DFT results

## amorphous phase of In-Ga-Zn-O with 2:1:2 cation stoichiometry, O atom (neighbours Ga at 1.83 Å (which has 3 O), Zn at 1.96 Å (4 O), In at 2.12 Å (5 O); 3.17 Å from the defect) at an O vacancy holding one H (charge 0; as H on metal; the missing O was bonded to 2 Ga and 1 Zn; nearest metals Ga at 1.7 Å, Zn at 1.9 Å, Ga at 2.3 Å, Zn at 3.0 Å and In at 3.4 Å)
HSE06 on r2SCAN geometries results
remark: a learned potential made the glass; it may ionize in a larger cell; this form is never the stable one in HSE06
l = 0 component of the spin population in the atom's PAW augmentation sphere: 0.008 electrons
atomic p spin population (PAW sphere): 0.042 electrons

## amorphous In-Ga-Zn oxide (In:Ga:Zn = 2:1:3), H atom (neighbours Zn at 1.66 Å (which has 2 O), In at 1.79 Å (5 O); nearest O at 2.62 and 2.64 Å) at an O vacancy with one H 3.0 Å away (charge 0; as H on metal; the missing O was bonded to 2 In and 2 Zn; the metals nearest to the vacant site are In at 1.8 Å, Zn at 2.1 Å, Zn at 2.1 Å, Zn at 2.5 Å and Zn at 3.4 Å)
HSE06 on r2SCAN geometries results
remark: a learned potential made the glass; the structure isn't a minimum in HSE06; this form is never the stable one in HSE06
l = 0 component of the spin population in the atom's PAW augmentation sphere: 0.005 electrons

## low-density a-InGaZnO4 (ρ = 4.75 g/cm³), In atom (neighbours O at 2.10, 2.20, 2.21 and 2.22 Å; nearest metal Ga at 3.07 Å; 3.54 Å from the defect) with the most spin in its sphere at interstitial H (charge 0; as a hydroxyl; nearest metals Ga at 2.4 Å, Zn at 2.6 Å, In at 2.7 Å, Ga at 3.2 Å and Zn at 3.2 Å)
LAK on r2SCAN geometries results
remark: a learned potential made the glass; it may ionize in a larger cell
l = 0 component of the spin population in the atom's PAW augmentation sphere: 0.196 electrons
atomic p spin population (PAW sphere): 0.091 electrons
d-orbital spin population in the atom's PAW sphere: -0.007 electrons

## amorphous In-Ga oxide (In:Ga = 1:2), H atom (neighbours Ga at 1.56 Å (which has 3 O), Ga at 2.06 Å (4 O); nearest O at 2.38 and 2.54 Å) at an O vacancy with one H 3.7 Å away (charge 0; as H on metal; the missing O was bonded to 3 Ga; the metals nearest to the vacant site are Ga at 1.8 Å, Ga at 1.9 Å, In at 2.7 Å, Ga at 2.9 Å and Ga at 3.8 Å)
DFT (r2SCAN) results
remark: a learned potential made the glass; this form is never the stable one in HSE06
l = 0 component of the spin population in the atom's PAW augmentation sphere: 0.003 electrons

## amorphous phase of In-Ga-Zn-O with 2:3:1 cation stoichiometry, Ga atom (neighbours O at 1.82, 1.84, 1.88 and 2.00 Å; nearest metal Ga at 3.01 Å; 4.82 Å from the defect) at an O vacancy (charge +1; the missing O was bonded to 1 In and 2 Ga; nearest metals Ga at 1.8 Å, In at 2.0 Å, Ga at 2.2 Å, Zn at 3.0 Å and In at 3.2 Å)
HSE06 on r2SCAN geometries results
remark: a learned potential made the glass; this form is never the stable one in HSE06
l = 0 component of the spin population in the atom's PAW augmentation sphere: 0.003 electrons
atomic p spin population (PAW sphere): 0.003 electrons
d-orbital spin population in the atom's PAW sphere: 0.001 electrons

## amorphous phase of In-Ga-Zn-O with 1:3:6 cation stoichiometry, Zn atom (neighbours O at 1.96, 1.98, 2.01, 2.08 and 2.28 Å; nearest metal Ga at 2.86 Å; 4.99 Å from the defect) at an O vacancy holding one H (charge 0; as H on metal; the missing O was bonded to 1 In, 1 Ga and 1 Zn; nearest metals Ga at 2.1 Å, Zn at 2.2 Å, In at 2.2 Å, Zn at 3.3 Å and Zn at 3.5 Å)
HSE06 on r2SCAN geometries results
remark: a learned potential made the glass; it may ionize in a larger cell; this form is never the stable one in HSE06
l = 0 component of the spin population in the atom's PAW augmentation sphere: 0.006 electrons
atomic p spin population (PAW sphere): 0.003 electrons
d-orbital spin population in the atom's PAW sphere: 0.000 electrons

## amorphous In-Ga-Zn oxide (In:Ga:Zn = 1:4:1), Zn atom (neighbours O at 1.94, 2.02, 2.03 and 2.04 Å; nearest metal In at 3.03 Å; 2.08 Å from the defect) at an O vacancy holding one H (charge 0; as H on metal; the missing O was bonded to 2 Ga and 1 Zn; nearest metals Ga at 1.8 Å, Ga at 1.9 Å, Zn at 2.1 Å, Zn at 3.5 Å and In at 3.7 Å)
DFT (r2SCAN) results
remark: a learned potential made the glass; it may ionize in a larger cell; this form is never the stable one in HSE06
l = 0 component of the spin population in the atom's PAW augmentation sphere: 0.007 electrons
atomic p spin population (PAW sphere): 0.009 electrons
d-orbital spin population in the atom's PAW sphere: 0.010 electrons

## amorphous phase of In-Ga-Zn-O with 1:2:1 cation stoichiometry, Zn atom (neighbours O at 1.90, 1.93, 2.01 and 2.13 Å; nearest metal Ga at 2.96 Å; 6.19 Å from the defect) at an O vacancy holding one H (charge 0; as H on metal; the missing O was bonded to 1 In and 2 Ga; nearest metals Ga at 1.8 Å, Ga at 2.3 Å, Ga at 3.1 Å, In at 3.4 Å and Ga at 3.5 Å)
HSE06 on r2SCAN geometries results
remark: a learned potential made the glass; this form is never the stable one in HSE06
l = 0 component of the spin population in the atom's PAW augmentation sphere: 0.003 electrons
atomic p spin population (PAW sphere): 0.003 electrons
d-orbital spin population in the atom's PAW sphere: 0.002 electrons

## amorphous gallium zinc oxide with an atomic Ga:Zn ratio of 5:1, Ga atom (neighbours O at 1.87, 1.89 and 1.92 Å; H at 1.81 Å; nearest metal Ga at 2.62 Å; 1.58 Å from the defect) at an O vacancy holding one H (charge 0; as H on metal; the missing O was bonded to 2 Ga and 1 Zn; nearest metals Ga at 1.6 Å, Ga at 1.9 Å, Zn at 2.3 Å, Ga at 3.0 Å and Ga at 3.3 Å)
LAK on r2SCAN geometries results
remark: a learned potential made the glass; this form is never the stable one in HSE06
l = 0 component of the spin population in the atom's PAW augmentation sphere: 0.027 electrons
atomic p spin population (PAW sphere): 0.036 electrons
d-orbital spin population in the atom's PAW sphere: 0.020 electrons

## amorphous phase of In-Ga-Zn-O with 10:1:1 cation stoichiometry, Ga atom (neighbours O at 1.85, 1.89 and 1.92 Å; H at 1.56 Å; nearest metal In at 3.05 Å; 1.56 Å from the defect) at an O vacancy holding one H (charge 0; as H on metal; the missing O was bonded to 2 In and 1 Ga; nearest metals In at 2.1 Å, Ga at 2.2 Å, In at 2.4 Å, Zn at 3.8 Å and In at 3.9 Å)
HSE06 on r2SCAN geometries results
remark: a learned potential made the glass; it may ionize in a larger cell; this form is never the stable one in HSE06
l = 0 component of the spin population in the atom's PAW augmentation sphere: 0.005 electrons
atomic p spin population (PAW sphere): 0.007 electrons
d-orbital spin population in the atom's PAW sphere: 0.003 electrons

## amorphous In-Zn oxide (In:Zn = 1:5), O atom (neighbours Zn at 2.00 Å (which has 4 O), Zn at 2.00 Å (4 O), Zn at 2.06 Å (4 O), Zn at 2.08 Å (3 O), Zn at 2.20 Å (4 O); 4.05 Å from the defect) at an O vacancy holding one H (charge 0; as H on metal; the missing O was bonded to 1 In and 3 Zn; nearest metals Zn at 1.7 Å, Zn at 2.0 Å, Zn at 2.2 Å, In at 2.7 Å and Zn at 3.2 Å)
LAK on r2SCAN geometries results
remark: a learned potential made the glass
l = 0 component of the spin population in the atom's PAW augmentation sphere: 0.005 electrons
atomic p spin population (PAW sphere): 0.082 electrons

## amorphous indium zinc oxide with an atomic In:Zn ratio of 1:1, Zn atom (neighbours O at 1.88, 1.90 and 1.95 Å; nearest metal In at 3.02 Å; 4.5 Å from the defect) at an O vacancy holding one H (charge 0; as H on metal; the missing O was bonded to 3 In; nearest metals In at 2.0 Å, In at 2.3 Å, Zn at 2.8 Å, In at 2.8 Å and Zn at 3.2 Å)
DFT (r2SCAN) results
remark: a learned potential made the glass; it may ionize in a larger cell; this form is never the stable one in HSE06
l = 0 component of the spin population in the atom's PAW augmentation sphere: 0.008 electrons
atomic p spin population (PAW sphere): 0.020 electrons
d-orbital spin population in the atom's PAW sphere: 0.014 electrons

## amorphous phase of In-Ga-Zn-O with 1:1:2 cation stoichiometry, H atom (neighbours Zn at 1.80 Å (which has 3 O), In at 1.87 Å (5 O), In at 2.38 Å (4 O); nearest O at 2.63 and 2.75 Å) at an O vacancy holding one H (charge 0; as H on metal; the missing O was bonded to 3 In and 1 Zn; nearest metals Zn at 1.9 Å, In at 2.0 Å, In at 2.3 Å, In at 2.6 Å and Zn at 3.7 Å)
HSE06 on r2SCAN geometries results
remark: a learned potential made the glass; it may ionize in a larger cell; this form is never the stable one in HSE06
l = 0 component of the spin population in the atom's PAW augmentation sphere: 0.015 electrons

## amorphous Ga-Zn oxide (Ga:Zn = 1:1), Ga atom (neighbours O at 1.81, 1.86, 1.87 and 1.92 Å; nearest metal Ga at 3.04 Å; 4.73 Å from the defect) at an O vacancy holding one H (charge 0; as H on metal; the missing O was bonded to 1 Ga and 3 Zn; nearest metals Zn at 1.8 Å, Zn at 1.9 Å, Ga at 1.9 Å, Ga at 2.9 Å and Zn at 3.0 Å)
HSE06 on r2SCAN geometries results
remark: a learned potential made the glass; it may ionize in a larger cell; this form is never the stable one in HSE06
l = 0 component of the spin population in the atom's PAW augmentation sphere: 0.006 electrons
atomic p spin population (PAW sphere): 0.002 electrons
d-orbital spin population in the atom's PAW sphere: 0.001 electrons

## amorphous phase of In-Ga-Zn-O with 2:1:1 cation stoichiometry, In atom (neighbours O at 2.09, 2.12 and 2.17 Å; H at 1.91 Å; nearest metal Ga at 3.17 Å; 1.71 Å from the defect) with the most spin in its sphere at an O vacancy holding one H (charge 0; as H on metal; the missing O was bonded to 2 In and 1 Ga; nearest metals In at 1.7 Å, Ga at 2.0 Å, In at 2.2 Å, Zn at 3.8 Å and In at 3.9 Å)
HSE06 on r2SCAN geometries results
remark: a learned potential made the glass; it may ionize in a larger cell; this form is never the stable one in HSE06
l = 0 component of the spin population in the atom's PAW augmentation sphere: 0.083 electrons
atomic p spin population (PAW sphere): 0.050 electrons
d-orbital spin population in the atom's PAW sphere: 0.012 electrons

## amorphous phase of In-Ga-Zn-O with 3:1:1 cation stoichiometry, O atom (neighbours Ga at 1.91 Å (which has 3 O), Zn at 1.95 Å (4 O), In at 2.16 Å (6 O); 2.86 Å from the defect) at an O vacancy with one H 2.2 Å away (charge 0; as H on metal; the missing O was bonded to 2 In and 1 Ga; the metals nearest to the vacant site are In at 1.7 Å, Ga at 1.9 Å, In at 2.9 Å, Zn at 3.2 Å and In at 3.4 Å)
LAK on r2SCAN geometries results
remark: a learned potential made the glass; it may ionize in a larger cell; this form is never the stable one in HSE06
l = 0 component of the spin population in the atom's PAW augmentation sphere: 0.011 electrons
atomic p spin population (PAW sphere): 0.081 electrons

## amorphous phase of In-Ga-Zn-O with 4:1:1 cation stoichiometry, H atom (neighbours In at 1.86 Å (which has 5 O), In at 1.90 Å (5 O); nearest O at 2.35 and 2.46 Å) at an O vacancy with one H 4.0 Å away (charge 0; as H on metal; the missing O was bonded to 3 In and 1 Ga; the metals nearest to the vacant site are In at 1.8 Å, In at 1.9 Å, In at 2.5 Å, In at 3.3 Å and In at 3.4 Å)
LAK on r2SCAN geometries results
remark: a learned potential made the glass; it may ionize in a larger cell; this form is never the stable one in HSE06
l = 0 component of the spin population in the atom's PAW augmentation sphere: 0.004 electrons

## amorphous phase of In-Ga-Zn-O with 1:3:2 cation stoichiometry, Ga atom (neighbours O at 1.78, 1.80, 1.88 and 2.01 Å; nearest metal Ga at 2.80 Å; 2.1 Å from the defect) at an O vacancy (charge +1; the missing O was bonded to 3 Ga; nearest metals Ga at 2.1 Å, Ga at 2.5 Å, Ga at 2.6 Å, Zn at 2.7 Å and Ga at 3.5 Å)
DFT (r2SCAN) results
remark: a learned potential made the glass; this form is never the stable one in HSE06
l = 0 component of the spin population in the atom's PAW augmentation sphere: 0.005 electrons
atomic p spin population (PAW sphere): 0.006 electrons
d-orbital spin population in the atom's PAW sphere: 0.001 electrons

## amorphous In-Zn oxide (In:Zn = 1:3), O atom (neighbours Zn at 1.98 Å (which has 4 O), Zn at 2.05 Å (4 O), In at 2.09 Å (4 O), In at 2.25 Å (6 O); 1.72 Å from the defect) at an O vacancy holding one H (charge 0; as H on metal; the missing O was bonded to 2 In and 2 Zn; nearest metals In at 2.0 Å, Zn at 2.1 Å, Zn at 2.3 Å, In at 2.6 Å and Zn at 2.7 Å)
HSE06 on r2SCAN geometries results
remark: a learned potential made the glass; it may ionize in a larger cell; this form is never the stable one in HSE06
l = 0 component of the spin population in the atom's PAW augmentation sphere: 0.008 electrons
atomic p spin population (PAW sphere): 0.050 electrons

## amorphous In-Ga-Zn oxide (In:Ga:Zn = 1:1:4), O atom (neighbours Ga at 1.91 Å (which has 4 O), Zn at 2.03 Å (4 O), Zn at 2.10 Å (4 O), Zn at 2.11 Å (4 O); 4.36 Å from the defect) at an O vacancy holding one H (charge 0; as H on metal; the missing O was bonded to 1 In and 2 Zn; nearest metals Zn at 1.6 Å, In at 2.1 Å, In at 2.5 Å, Ga at 3.0 Å and Zn at 3.0 Å)
DFT (r2SCAN) results
remark: a learned potential made the glass; this form is never the stable one in HSE06
l = 0 component of the spin population in the atom's PAW augmentation sphere: 0.005 electrons
atomic p spin population (PAW sphere): 0.038 electrons

## amorphous In-Ga-Zn oxide (In:Ga:Zn = 5:1:6), In atom (neighbours O at 2.17, 2.18, 2.19, 2.21 and 2.31 Å; nearest metal Ga at 2.91 Å; 2.02 Å from the defect) at an O vacancy holding one H (charge 0; as H on metal; the missing O was bonded to 1 In, 1 Ga and 2 Zn; nearest metals Ga at 1.6 Å, In at 2.0 Å, Zn at 2.6 Å, Zn at 2.7 Å and Zn at 2.7 Å)
DFT (r2SCAN) results
remark: a learned potential made the glass; it may ionize in a larger cell; this form is never the stable one in HSE06
l = 0 component of the spin population in the atom's PAW augmentation sphere: 0.054 electrons
atomic p spin population (PAW sphere): 0.042 electrons
d-orbital spin population in the atom's PAW sphere: 0.011 electrons

## amorphous indium zinc oxide with an atomic In:Zn ratio of 2:1, In atom (neighbours O at 2.03, 2.10 and 2.14 Å; nearest metal In at 3.08 Å; 2.28 Å from the defect) with the most spin in its sphere at an O vacancy holding one H (charge 0; as H on metal; the missing O was bonded to 3 In; nearest metals In at 1.8 Å, In at 2.3 Å, In at 2.3 Å, Zn at 3.1 Å and In at 3.5 Å)
LAK on r2SCAN geometries results
remark: a learned potential made the glass; it may ionize in a larger cell; this form is never the stable one in HSE06
l = 0 component of the spin population in the atom's PAW augmentation sphere: 0.080 electrons
atomic p spin population (PAW sphere): 0.072 electrons
d-orbital spin population in the atom's PAW sphere: 0.003 electrons

## amorphous indium gallium oxide with an atomic In:Ga ratio of 1:5, H atom (neighbours Ga at 1.54 Å (which has 3 O), Ga at 2.02 Å (5 O); nearest O at 2.32 and 2.46 Å) at an O vacancy holding one H (charge 0; as H on metal; the missing O was bonded to 3 Ga; nearest metals Ga at 1.9 Å, Ga at 1.9 Å, Ga at 2.5 Å, Ga at 3.3 Å and Ga at 3.5 Å)
LAK on r2SCAN geometries results
remark: a learned potential made the glass; this form is never the stable one in HSE06
l = 0 component of the spin population in the atom's PAW augmentation sphere: 0.001 electrons

## amorphous phase of In-Ga-Zn-O with 3:2:1 cation stoichiometry, H atom (neighbours Ga at 1.57 Å (which has 3 O), Zn at 1.95 Å (4 O); nearest O at 2.36 and 2.57 Å) at an O vacancy with one H 3.3 Å away (charge 0; as H on metal; the missing O was bonded to 1 Ga and 3 Zn; the metals nearest to the vacant site are Ga at 1.7 Å, In at 1.9 Å, Zn at 2.2 Å, Ga at 3.3 Å and In at 3.8 Å)
HSE06 on r2SCAN geometries results
remark: a learned potential made the glass; this form is never the stable one in HSE06
l = 0 component of the spin population in the atom's PAW augmentation sphere: 0.001 electrons

## amorphous gallium zinc oxide with an atomic Ga:Zn ratio of 2:1, Ga atom (neighbours O at 1.88, 1.89, 1.90, 1.99 and 2.12 Å; nearest metal Ga at 2.88 Å; 6.07 Å from the defect) at an O vacancy holding one H (charge 0; as H on metal; the missing O was bonded to 2 Ga and 2 Zn; nearest metals Zn at 1.9 Å, Ga at 2.0 Å, Zn at 2.4 Å, Ga at 2.4 Å and Zn at 3.4 Å)
HSE06 on r2SCAN geometries results
remark: a learned potential made the glass; it may ionize in a larger cell; this form is never the stable one in HSE06
l = 0 component of the spin population in the atom's PAW augmentation sphere: 0.007 electrons
atomic p spin population (PAW sphere): 0.004 electrons
d-orbital spin population in the atom's PAW sphere: 0.001 electrons

## amorphous gallium zinc oxide with an atomic Ga:Zn ratio of 1:5, H atom (neighbours Zn at 1.67 Å (which has 3 O), Zn at 1.69 Å (3 O); nearest O at 2.79 and 2.87 Å) at an O vacancy holding one H (charge 0; as H on metal; the missing O was bonded to 1 Ga and 2 Zn; nearest metals Ga at 1.8 Å, Zn at 1.9 Å, Zn at 1.9 Å, Zn at 3.2 Å and Zn at 3.3 Å)
HSE06 on r2SCAN geometries results
remark: a learned potential made the glass; it may ionize in a larger cell; this form is never the stable one in HSE06
l = 0 component of the spin population in the atom's PAW augmentation sphere: 0.032 electrons

## amorphous Ga-Zn oxide (Ga:Zn = 1:2), Ga atom (neighbours O at 1.88, 1.91, 1.91, 1.98 and 2.01 Å; nearest metal Zn at 2.83 Å; 4.62 Å from the defect) at an O vacancy (charge +1; the missing O was bonded to 3 Ga and 1 Zn; nearest metals Ga at 1.7 Å, Ga at 1.9 Å, Ga at 2.3 Å, Zn at 2.4 Å and Ga at 3.1 Å)
DFT (r2SCAN) results
remark: a learned potential made the glass; this form is never the stable one in HSE06
l = 0 component of the spin population in the atom's PAW augmentation sphere: 0.002 electrons
atomic p spin population (PAW sphere): 0.003 electrons
d-orbital spin population in the atom's PAW sphere: 0.002 electrons

## amorphous indium zinc oxide with an atomic In:Zn ratio of 5:1, In atom (neighbours O at 2.03, 2.04, 2.04 and 2.08 Å; H at 2.20 Å; nearest metal Zn at 3.08 Å; 2.2 Å from the defect) at interstitial H (charge 0; as H on metal; nearest metals Zn at 1.8 Å, In at 2.2 Å, In at 2.8 Å, In at 3.0 Å and Zn at 3.1 Å)
DFT (r2SCAN) results
remark: a learned potential made the glass; the structure isn't a minimum in HSE06; this form is never the stable one in HSE06
l = 0 component of the spin population in the atom's PAW augmentation sphere: -0.008 electrons
atomic p spin population (PAW sphere): -0.009 electrons
d-orbital spin population in the atom's PAW sphere: 0.006 electrons